Computed values

Mg3HgTe4(210) surface [P-43m], top layer half a plane of Mg, then half a plane of Te, Mg (out of MgHg) and 2 Te, from the bulk band edges
functional: HSE06
electron affinity χ: 4.42 eV

Sr3IrO6(11-20) surface [R-3], top layer SrO (out of SrO2), then SrO2, 2 O, 2 Ir, 2 O, SrO2, SrO2 and 2 Sr, from the bulk band edges
functional: HSE06
electron affinity χ: 3.04 eV

CsSO3F (cesium fluorosulfate) [P21/c], (010) surface, top layer half a plane of O, then S, Cs, OF, OF, Cs, S and 4 O, from the bulk band edges
functional: r2SCAN
electron affinity χ: 1.33 eV

LiGeTaO5(110) surface [C2/c], top layer Ge, then LiO2, from the bulk band edges
functional: r2SCAN
electron affinity χ: 3.28 eV

BaSr2TiO5(012) surface [Immm], top layer Sr, then BaTiO5, from the bulk band edges
functional: r2SCAN
electron affinity χ: 1.26 eV

Ca4GaNbO8(10-1) surface [P21/c], top layer Ca, then O, from the bulk band edges
functional: HSE06
electron affinity χ: 0.81 eV

SrGe2O5 [C2/c], (110) surface, ending in O over Sr, from the bulk band edges
functional: r2SCAN
electron affinity χ: 4.54 eV

Na2AuBi(310) surface [Cmcm], top layer Na, then Bi, Na and 2 Au, from the bulk band edges
functional: r2SCAN+rVV10
electron affinity χ: 2.17 eV